First-principles data

Crystal & Symmetry & Case & Functional & Calculated band gap [eV] \\
\hline
rhombohedral CdPb$_2$S$_5$Sn$_2$ & R$\bar{3}$m & - & r²SCANh+SOC & 0.54 \\
tetragonal Ir$_2$RhSc & P4/mmm & - & optB88-vdW & 0.00 \\
orthorhombic InPt$_2$Zn & Pmm2 & - & WC & 0.00 \\
orthorhombic ordered W$_{0.5}$Mo$_{0.5}$Ru$_2$Rh & Amm2 & same cell size and shape as WMoRu$_4$Ag$_2$ & DFT-LDA & 0.00 \\
monoclinic Ag$_2$O$_6$PV & C2/m & external pressure of 8 GPa & HSE06 hybrid DFT & 3.14 \\
orthorhombic BaSSe & Cmcm & - & HSEsol & 1.80 \\
tetragonal Ag$_4$Br$_5$Na & I4/mmm & (001) in-plane biaxial strain of -0.8% & DD-RSH-CAM & 3.32 \\
tetragonal AlHg$_2$NaS$_4$ & I$\bar{4}$2m & - & HSE06 hybrid DFT & 1.98 \\
La4Ga2Al & R-3m & - & DFT (PBEsol) & 0.00 \\
tetragonal ordered In$_{0.5}$Ga$_{0.25}$Al$_{0.25}$Sb & I$\bar{4}$ & - & r²SCAN0 & 1.60 \\
HfNbO₄ & I4̄m2, no. 119 & at 12 GPa & DFT (PBEsol) & 0.00 \\
CoCuPd8 & Cmmm & - & HSE06 hybrid DFT & 0.00 \\